DFT-r2SCAN predicts that a pair made of a titanium dopant on a silicon site and hydrogen in an interstitial position in β-Si₃N₄ (charge +1, C1 symmetry, local vibrational mode: the 2nd highest of 4, a bend or wag of H across its bond to N) has an isotope shift of the harmonic wavenumber (¹⁵N in place of ¹⁴N at an N 1.07 Å from the defect's H) of -2.3 cm-1. ωB97X-D3(BJ) predicts that the reactant complex of the gas-phase reaction Si(CH3)3(N(CH3)2) + cyclo[OSiH2OSiH2OSiH2OSiH2] → Si(CH3)3(OSiH2OSiH2OSiH2OSiH2N(CH3)2) (singlet; second reactant: a molecular model of a siloxane ring of four Si; surface modeled: silica) has an entropy at 298 K and 1 bar relative to the separated reactants of -213.5 J/(mol K) and a total Hirshfeld charge on the first reactant's atoms of 0.23 e. r2SCAN+rVV10//rev-vdW-DF2 gives the reaction N(CH₃)₂* + O* → CH₃NCH₂* + OH* on the Cu(111) surface (remark: not checked against measurements) a reaction energy (each species adsorbed separately) of -0.31 eV. RPBE ΔSCF on r2SCAN+rVV10 geometries predicts that an O atom (in OH; bonded to H, and to 3 Mo of the surface) of the adsorbed product of the step H2O → OH* + H* (H2O dissociates at a bond to H) on Mo(110)-(2×1) with 0.5 ML of O in threefold hollow sites (adsorbed at a surface density of 0.89 × 10¹⁴ per cm²) (remark: the product may have lower forms) has a core-level O 1s binding energy (from the Fermi level, calibrated to one measured line) of 532.09 eV. r2SCAN+rVV10//rev-vdW-DF2 predicts that the reaction H2* → 2 H* on Ni/Si-terminated NiSi(111) precovered with 2.6 Si per nm² (1.16 nm² cell) (remark: the same calculation in rev-vdW-DF2 missed its lab check on clean surfaces' barriers; it binds differently on the clean surface) has an energy of the transition state less that on the clean surface, both relative to the gas of 0.35 eV. rev-vdW-DF2 predicts that Ir(100) with one Ir atom 1.8 Å below the surface replaced by Ti (remark: the real surface reconstructs, unlike this one) has a height of Ti above the clean surface's top atoms of -1.77 Å, a displacement of Ti from the lattice site of 0.06 Å, a distance from Ti to the nearest Ir of 2.60 Å, a Bader charge of Ti of 1.45 e and a largest displacement of a host atom of 0.03 Å. r2SCAN ΔSCF predicts that an O atom (neighbours Zn at 1.86 Å (which has 3 O), Zn at 1.90 Å (4 O), In at 2.16 Å (6 O); 2.95 Å from the defect) at an O vacancy holding one H (charge -1; as H on metal; the missing O was bonded to 1 In and 2 Ga; nearest metals Ga at 1.6 Å, Ga at 1.8 Å, In at 2.3 Å, Zn at 3.2 Å and Zn at 3.2 Å) in reduced-density amorphous InGaZnO₄ (ρ = 4.75 g cm⁻³) (remark: not checked against measurements; a learned potential made the glass; metals trap two of the electrons, and in HSE06 such forms are almost never as stable as charge +1; without the cell's charged background, about 0.2 eV higher per unit of positive charge) has a core-level O 1s binding-energy shift (relative to its element's mean in the defect-free film) of -0.58 eV. CCSD(T)//ωB97X-D3(BJ) gives the gas-phase dissociative ionization e⁻ + 1-C6H12 → CH3CH2CHCH2CHCH2⁺ + H + 2 e⁻ (parent molecule: 1-hexene) a thermochemical threshold energy at 0 K of 10.96 eV. transition-state theory on ωB97M-V//r2SCAN+rVV10 predicts that the reaction Mo(MeCp)(CO)2(NO) → Mo(CO)2(NO)* + MeCp* (opening one of the surface's Si-Si bonds; Mo(MeCp)(CO)2(NO) = dicarbonyl(methylcyclopentadienyl)(nitrosyl)molybdenum) on Si(100)-(2×1), with one H on each dimer atom (1.18 nm² cell, gas at 10 Pa) (remark: r2SCAN+rVV10 missed its lab check on sticking probabilities; a lower path may exist; the product can fall back, so it assumes a further step that takes 1 s; with estimated vibrations) has a log10 of the net rate per site in s⁻¹, ignoring competing reactions (150 °C) of -35.3, a log10 of the net rate per site in s⁻¹, ignoring competing reactions (250 °C) of -31.3, a log10 of the net rate per site in s⁻¹, ignoring competing reactions (350 °C) of -28.5 and a log10 of the net rate per site in s⁻¹, ignoring competing reactions (450 °C) of -26.5. scalar-relativistic MP2 gives the Fe–Lu pair (neutral atoms, isolated) (lowest-energy state found, separate α and β spatial orbitals) (remark: less sure, as one determinant describes the pair poorly; unlike r2SCAN's) a net number of unpaired spins (1.8 Å apart) of 3 and a net number of unpaired spins (2 Å apart) of 3. rev-vdW-DF2//r2SCAN+rVV10 predicts that the reaction [C4H9O3P]H* + Ru(EtCp)(dmpd) → [C4H9O3P]Ru(EtCp)* + Hdmpd (Ru(EtCp)(dmpd) = (2,4-dimethylpentadienyl)(ethylcyclopentadienyl)ruthenium) at a full inhibitor layer of butylphosphonic acid (bound by BuPO3H2 + OH* → PC4H10O3* + H2O; 0.7 per nm²) on SiOCH, modeled as methylated amorphous SiO₂ with 2.8 Si-CH₃ and 1.4 OH per nm² (simulation cell cross-section 1.45 nm²) (remark: not checked against measurements; one patch of a glass that a learned potential made; the slab may have a lower form) has a reaction energy (from the separated reactants to the adsorbed products) of -0.16 eV and a reaction energy (from the separated reactants to the separated products) of 0.77 eV. DFT (LDA) predicts that Zn-doped polar orthorhombic ZrO₂ (Pca2₁) with Zn on 3.12% of cation sites and charge-compensating vacancies on 1.56% of O sites (zero stress, one Zr₃₁ZnO₆₃ special quasirandom structure (SQS)) has a mean static permittivity (at fixed strain) of 24.7, a static permittivity along the long axis a (at fixed strain) of 21.0, a static permittivity along b (at fixed strain) of 26.4 and a static permittivity along the polar axis c (at fixed strain) of 26.9. transition-state theory on RPBE//r2SCAN+rVV10 gives the reaction SnH4(g) + H* → SnH3* + H2(g) (exchange with a surface group; the two bonds swap partners) at a surface Ge atom next to Si on H-covered Si(001)-2×1 (2.36 nm² cell) (remark: not checked against measurements) a log10 of the rate of crossing the barrier in s⁻¹ (from the gas at 1 Torr, per free site, 400 °C) of -11.8, a log10 of the rate of crossing the barrier in s⁻¹ (from the gas at 1 Torr, per free site, 600 °C) of -8.3, a log10 of the rate of crossing the barrier in s⁻¹ (from the gas at 1 Torr, per free site, 800 °C) of -6.1 and a log10 of the rate of crossing the barrier in s⁻¹ (from the gas at 1 Torr, per free site, 1000 °C) of -4.6. PBE0-D3(BJ)//ωB97X-D3(BJ) gives gaseous Nb(SH)4⁻ (triplet, anion of: tetrakis(sulfanyl)niobium) (remark: the singlet is spin-contaminated, so the true gap may differ much; a ground state's spin is unsure) an electronic energy of the singlet relative to the triplet of 0.00 eV. HSE06 on r2SCAN geometries gives an extra Zn atom in hydrogenated amorphous silicon carbonitride (SiCN:H) with 39% H (charge 0, mean over cells' lowest sites) (remark: not checked against measurements; the glass is a bond-switching model) a solution energy (against a free Zn atom) of -0.36 eV. RPA@PBEsol//r2SCAN+rVV10 predicts that dimethylaluminum chloride on clean Cu₂O(111) (intact molecule, surface coverage 0.81 nm^-2) (remark: not checked against measurements; counts from the monomer, though the vapour can be largely dimers; the surface is metastable, as it has a lower form; at best metastable, as a reacted form is lower in r2SCAN+rVV10) has an adsorption energy (negative if bound) of -2.74 eV. a collision-limit estimate on CCSD(T)//PBE0-D3(BJ) with Lindemann falloff gives the gas-phase reaction MoF3 → MoF2 + F (remark: not checked against measurements) a log10 of an upper bound on the rate constant in s⁻¹ (300 °C, in 100 Pa of N2) of -33.4. r2SCAN on HSE06 geometries gives a pair made of a carbon dopant on an oxygen site and a nitrogen dopant on an oxygen site in baddeleyite-type HfO₂ (charge 0, spin 1/2, on the O site with 4 Hf at a mean 2.20 Å and the O site with 3 Hf at a mean 2.08 Å, about C1 symmetry, nucleus: C with 1 N at 1.46 Å and 3 Hf at 2.14 to 2.31 Å, part of the defect and with the most spin) (remark: this charge is never the stable one; in a test radical the isotropic part was over 25% off the all-electron value) an isotropic ¹³C hyperfine coupling a of 110 MHz and an axial ¹³C hyperfine coupling b (A∥ = a + 2b) of 53.5 MHz. RPBE//r2SCAN+rVV10 gives the etch step (*Ge)2(*GeH)GeH + HF(g) + HF(g) → (*Ge)2(*GeH)GeF + HF(g) + H2(g) (HF replacing H, with a second HF as the proton's relay) on Ge(100)-(2×1), with one H on each dimer atom (1.28 nm² cell) (remark: r2SCAN+rVV10 missed its lab check on barriers) an activation barrier (from the adsorbed state) of 1.26 eV, a transition-state energy (relative to the separated reactants) of 1.19 eV and a reverse barrier (from the adsorbed products) of 1.69 eV. harmonic transition-state theory on r2SCAN+rVV10//rev-vdW-DF2 gives dissociation of adsorbed SiI₃ into SiI₂* and I* on Si-terminated NbSi₂(10-12) (remark: the same calculation in rev-vdW-DF2 missed its lab check on barriers) a log10 of the forward rate constant in s⁻¹ (200 °C) of 11.9, a log10 of the forward rate constant in s⁻¹ (300 °C) of 12.0 and a log10 of the forward rate constant in s⁻¹ (400 °C) of 12.1. ωB97M-V//ωB97X-D3(BJ) predicts that gaseous SiH2BrI (name: bromoiodosilane) has a Si 3p share of the extra electron's orbital in the relaxed anion of 38 %, a I 5p share of the extra electron's orbital in the relaxed anion of 23 %, a Si 3s share of the extra electron's orbital in the relaxed anion of 18 %, a Br 4p share of the extra electron's orbital in the relaxed anion of 16 % and a root-mean-square radius of the extra electron's orbital in the relaxed anion of 2.3 Å. r2SCAN ΔSCF on r2SCAN+rVV10 geometries predicts that a Ge atom (bonded to 2 H, and to O of the surface) of intact adsorbed GeH2 on hydroxylated α-Al₂O₃(0001) termination with 15.3 μ-OH/nm² (adsorbed at a surface density of 0.73 × 10¹⁴ per cm²) (remark: not checked against measurements; a 3p hole stands in for the 3d one) has a core-level Ge 3d5/2 binding-energy shift (relative to Ge bonded to 2 H in gaseous GeH2) of -3.53 eV, an initial-state part of the Ge 3d5/2 shift (relative to Ge bonded to 2 H in gaseous GeH2) of -1.74 eV and a final-state (screening) part of the Ge 3d5/2 shift (relative to Ge bonded to 2 H in gaseous GeH2) of -1.79 eV. HSE06 on r2SCAN+rVV10 geometries predicts that a vacuum-separated ZrO₂ (101) slab containing 8 cation planes and constructed from the non-centrosymmetric orthorhombic structure (space group Pca2_1) (polar direction c, strained +1.5% along both in-plane directions, no surface passivation) (remark: this method missed its lab check; it may have no barrier to the lower form; only metastable; the k-mesh can miss a band edge) has an ionisation energy (from the bulk band edge, polarization's positive face) of 6.50 eV and an ionisation energy (from the bulk band edge, polarization's negative face) of 7.86 eV. DFT (LDA) gives wurtzite AlN alloyed with Mg and Zr at 16.7% and 16.7% of the cation sites, respectively (zero stress, one Al₃₂Mg₈Zr₈N₄₈ special quasirandom structure (SQS)) a longitudinal sound speed along c at open circuit of 8.49 km/s.